formula; symmetry; functional; remark; ΔH_mix relative to ZnTe (F-43m) and PbTe (F-43m) [meV per atom]
Pb3ZnTe4; P-43m; r2SCAN meta-GGA; doubtful: the cell and its end members may not have kept one structure; 49.13
PbZnTe2; P-4m2; TPSS; doubtful: the cell and its end members may not have kept one structure; 67.88